Computed values

compound  system  functional  remark  barrier height from the adsorbed reactant to the transition state [eV]
CCH$_{2}$CH$_{2}$CO* dissociation to CCHCH$_{2}$CO* + H* at the (0001) surface of ruthenium  -  rev-vdW-DF2  this method missed its lab check  0.48
reaction Mo((CH3)3CN)2(N(CH3)2)2* → Mo(CH3C(CH2)(CH3)N)((CH3)3CN)(N(CH3)2)2* + H* on Mo(110) precovered with 9.1 O per nm²  supercell area of 1.75 nm²  rev-vdW-DF2  this method missed its lab check on clean surfaces' barriers; the layer rearranges into a higher form than its reference, and a lower one may exist  1.29